Calculated properties

According to RPBE ΔSCF on r2SCAN+rVV10 geometries, a surface Co atom (bonded to 9 Co, and to N of the adsorbate; 0.2 Å above the adsorbate-free surface's top heavy atom; one of 2 alike) beside intact adsorbed N2O on bare Co(0001) (coverage 1.19 per nm²) (remark: at best metastable, as a reacted form is lower; about the mean of a spin-split line) has a Co 2p3/2 core-level shift with respect to the substrate line of -0.11 eV.